Relaxed structures from a DFT study of one impact of a neutral 25 eV Ar atom on α-cristobalite SiO2(101) with 4.9 F per nm²; incident along the normal, on a line that passes 0.67 Å from F 0.9 Å above the top and 1.21 Å from Si 0.6 Å below the top

They can include metastable forms, forms that only their symmetry keeps from distorting, and reference structures, such as a clean host or a free molecule. Many lattices were held, and may come from another functional. Learned potentials proposed many of the starting structures, and made any amorphous part.

A slab (8 F, 8 H, 88 O and 48 Si atoms), relaxed in r2SCAN with the first 40 atoms held:
152
Lattice="12.8567 0 0 -2.0524 12.6918 0 0 0 26.2" pbc="T T F"
H 7.08 2.814 2
H 3.353 5.987 2
H -0.375 9.16 2
H 8.755 12.333 2
H 1.73 0.184 2.474
H 10.859 3.357 2.474
H 7.132 6.53 2.474
H 3.405 9.703 2.474
O 5.86 1.102 3.332
O 2.133 4.275 3.332
O 11.262 7.448 3.332
O 7.535 10.621 3.332
Si 6.589 2.542 3.355
Si 2.862 5.715 3.355
Si -0.866 8.888 3.355
Si 8.264 12.061 3.355
Si 2.254 0.294 3.843
O 9.266 0.518 3.774
Si 11.383 3.467 3.843
O 5.539 3.691 3.774
Si 7.656 6.64 3.843
O 1.812 6.864 3.774
Si 3.929 9.813 3.843
O 10.941 10.037 3.774
O 0 2.816 3.898
O 9.129 5.989 3.898
O 5.402 9.162 3.898
O 1.675 12.335 3.898
Si 5.232 0.017 4.345
O 2.383 1.84 4.29
Si 1.505 3.19 4.345
O 11.512 5.013 4.29
Si 10.634 6.363 4.345
O 7.785 8.186 4.29
Si 6.907 9.536 4.345
O 4.058 11.358 4.29
O 7.806 2.577 4.414
O 4.078 5.75 4.414
O 0.351 8.923 4.414
O 9.48 12.096 4.414
Si 9.104 1.721 4.844
Si 5.377 4.894 4.843
Si 1.649 8.067 4.843
Si 10.779 11.24 4.843
O 10.417 2.67 4.887
O 6.689 5.842 4.887
O 2.962 9.015 4.887
O -0.765 12.188 4.887
O 5.286 0.645 5.839
O 1.558 3.818 5.84
O 10.689 6.991 5.839
O 6.962 10.164 5.839
O 8.862 1.129 6.328
O 5.136 4.302 6.328
O 1.404 7.475 6.327
O 10.534 10.648 6.327
Si 4.742 0.379 7.336
O 0.268 2.124 7.332
Si 1.016 3.553 7.337
O 9.397 5.298 7.331
Si 10.146 6.727 7.337
O 5.668 8.47 7.327
Si 6.418 9.899 7.335
O 1.941 11.642 7.328
O 11.001 0.613 7.803
Si 9.529 1.285 7.791
O 3.706 1.541 7.768
O 7.275 3.79 7.806
Si 5.801 4.458 7.791
O -0.023 4.713 7.769
O 3.541 6.956 7.792
Si 2.069 7.629 7.79
O 9.108 7.888 7.768
O -0.186 10.128 7.793
Si -1.657 10.803 7.79
O 5.382 11.061 7.767
O 9.684 2.84 8.205
O 5.95 6.014 8.208
O 2.22 9.184 8.21
O -1.501 12.358 8.208
Si 12.497 0.998 8.296
Si 8.773 4.172 8.296
Si 5.035 7.344 8.285
Si 1.307 10.516 8.287
O 5.96 0.422 8.399
O 2.233 3.596 8.4
O 11.363 6.769 8.4
O 7.634 9.941 8.399
O 8.568 0.528 8.846
Si 3.534 2.744 8.831
O 4.842 3.697 8.845
Si -0.195 5.915 8.833
O 1.114 6.868 8.847
Si 8.935 9.09 8.832
O 10.242 10.045 8.847
Si 5.209 12.263 8.831
O 12.511 1.6 9.795
O 8.802 4.768 9.798
O 5.031 7.951 9.779
O 1.301 11.126 9.781
O 3.296 2.172 10.328
O -0.434 5.345 10.33
O 8.698 8.519 10.329
O 4.973 11.691 10.327
Si 11.971 1.357 11.291
O 7.497 3.093 11.291
Si 8.252 4.525 11.291
O 3.767 6.263 11.291
Si 4.51 7.7 11.278
O 0.038 9.438 11.292
Si 0.779 10.877 11.281
O 9.168 12.615 11.292
O 10.95 2.548 11.682
O 7.233 5.718 11.671
O 3.489 8.885 11.678
O -0.244 12.061 11.683
Si 3.905 2.292 11.824
Si 0.177 5.465 11.825
Si 9.31 8.642 11.823
Si 5.582 11.813 11.823
O 5.369 1.608 11.866
O 1.641 4.778 11.866
O 10.772 7.952 11.866
O 7.045 11.126 11.866
O 7.777 0.666 12.283
Si 6.872 1.998 12.3
O 4.048 3.837 12.285
Si 3.143 5.168 12.301
O 0.323 7.012 12.284
O 5.747 7.758 12.312
Si -0.583 8.342 12.301
O 9.455 10.187 12.283
O 2.017 10.934 12.315
Si 8.547 11.518 12.3
O 0.33 1.406 12.352
O 9.459 4.574 12.363
Si 7.045 6.909 12.747
Si 1.636 0.558 12.768
Si 10.77 3.73 12.772
Si 3.312 10.081 12.75
O 4.605 11.037 12.847
O 2.928 1.517 12.85
O 12.058 4.695 12.855
O 8.333 7.87 12.851
F 6.851 2.598 13.757
F 3.122 5.77 13.757
F -0.605 8.943 13.757
F 8.526 12.118 13.757
F 10.547 3.122 14.203
F 6.8 6.3 14.172
F 3.072 9.478 14.178
F -0.64 12.645 14.199

A slab after an impact (8 F, 8 H, 88 O and 48 Si atoms), relaxed in r2SCAN with the first 40 atoms held:
152
Lattice="12.8567 0 0 -2.0524 12.6918 0 0 0 26.2" pbc="T T F"
H 7.08 2.814 2
H 3.353 5.987 2
H -0.375 9.16 2
H 8.755 12.333 2
H 1.73 0.184 2.474
H 10.859 3.357 2.474
H 7.132 6.53 2.474
H 3.405 9.703 2.474
O 5.86 1.102 3.332
O 2.133 4.275 3.332
O 11.262 7.448 3.332
O 7.535 10.621 3.332
Si 6.589 2.542 3.355
Si 2.862 5.715 3.355
Si -0.866 8.888 3.355
Si 8.264 12.061 3.355
Si 2.254 0.294 3.843
O 9.266 0.518 3.774
Si 11.383 3.467 3.843
O 5.539 3.691 3.774
Si 7.656 6.64 3.843
O 1.812 6.864 3.774
Si 3.929 9.813 3.843
O 10.941 10.037 3.774
O 0 2.816 3.898
O 9.129 5.989 3.898
O 5.402 9.162 3.898
O 1.675 12.335 3.898
Si 5.232 0.017 4.345
O 2.383 1.84 4.29
Si 1.505 3.19 4.345
O 11.512 5.013 4.29
Si 10.634 6.363 4.345
O 7.785 8.186 4.29
Si 6.907 9.536 4.345
O 4.058 11.358 4.29
O 7.806 2.577 4.414
O 4.078 5.75 4.414
O 0.351 8.923 4.414
O 9.48 12.096 4.414
Si 9.108 1.724 4.847
Si 5.381 4.894 4.843
Si 1.65 8.068 4.843
O 10.418 2.674 4.883
O 6.689 5.846 4.886
O 2.961 9.016 4.885
Si 10.778 11.239 4.855
O -0.766 12.191 4.884
O 5.328 0.636 5.845
O 10.723 6.979 5.845
O 6.901 10.201 5.818
O 1.492 3.729 5.884
O 8.891 1.16 6.344
O 5.174 4.287 6.328
O 1.423 7.465 6.325
O 10.555 10.654 6.345
O 9.6 5.08 7.216
O 5.684 8.347 7.184
O 2.002 11.535 7.203
Si 4.81 0.268 7.33
Si 10.236 6.564 7.331
Si 6.459 9.763 7.307
Si 1.108 3.409 7.427
O 0.457 1.942 7.583
O 11.062 0.599 7.746
Si 9.586 1.232 7.805
O 3.777 1.409 7.822
O 7.38 3.769 7.766
Si 5.895 4.403 7.771
O 3.586 6.903 7.785
Si 2.117 7.576 7.779
O -0.12 10.09 7.769
Si -1.632 10.669 7.82
O 0.051 4.516 7.942
O 9.104 7.578 7.851
O 5.452 10.852 7.952
O 6.001 5.951 8.221
Si 5.089 7.284 8.241
O 2.273 9.125 8.222
O 7.738 9.664 8.247
Si 1.372 10.469 8.24
Si 8.876 4.104 8.281
O 6.007 0.216 8.42
O 9.727 2.742 8.375
O 2.413 3.557 8.383
O 11.449 6.603 8.403
O -1.555 12.171 8.412
Si 12.49 0.844 8.457
O 8.604 0.454 8.815
Si 3.671 2.659 8.843
O 5.014 3.56 8.832
O 1.198 6.77 8.83
Si 8.998 8.874 8.83
O 10.396 9.684 8.787
Si -0.096 5.806 8.891
Si 5.306 12.15 8.881
O 8.851 4.802 9.747
O 5.123 7.937 9.729
O 1.404 11.138 9.722
O 12.298 1.366 9.978
O 8.568 11.458 10.011
O 3.454 2.151 10.372
O -0.257 5.336 10.434
O 8.758 8.362 10.361
O 5.179 11.701 10.452
Si 0.853 10.931 11.222
Si 8.396 4.617 11.279
Si 4.674 7.758 11.267
O 0.077 9.513 11.264
O 3.983 6.31 11.445
O 7.742 3.146 11.459
Si 8.874 11.422 11.5
Si 12.064 1.418 11.567
O 7.291 5.733 11.668
O 3.62 8.923 11.662
O -0.152 12.124 11.655
Si 9.411 8.56 11.827
O 5.586 1.679 11.88
Si 4.085 2.291 11.854
O 11.06 2.635 11.895
Si 0.361 5.535 11.914
O 10.905 7.948 11.872
Si 5.617 11.91 11.969
O 1.832 4.889 12.059
O 11.445 0.063 12.243
O 0.635 1.655 12.298
O 4.206 3.838 12.308
O 9.656 4.798 12.276
O 0.495 7.105 12.28
O 5.946 7.911 12.265
Si -0.464 8.395 12.293
O 9.447 10.126 12.277
O 2.084 10.95 12.277
F 7.12 11.275 12.286
Si 7.044 2.081 12.431
Si 3.363 5.204 12.44
O 7.92 0.716 12.46
Si 7.142 6.931 12.746
Si 3.359 10.091 12.742
Si 1.793 0.625 12.75
O 3.183 1.435 12.888
Si 10.875 3.917 12.861
O -0.63 4.786 12.946
O 8.508 7.761 12.903
O 4.649 11.065 12.917
F -0.455 8.984 13.755
F 6.987 2.619 13.911
F 3.474 5.747 13.919
F -0.616 12.689 14.149
F 6.787 6.331 14.156
F 3.078 9.477 14.158
F 10.502 3.46 14.323
